GaAlIn₄P₆ in P1 was studied in DFT-LDA (remark: doubtful: it includes the strain energy of another functional's geometry), where its energy of mixing from In2GaP3 and In2AlP3 in the Cm structure equals 0.467 meV/atom.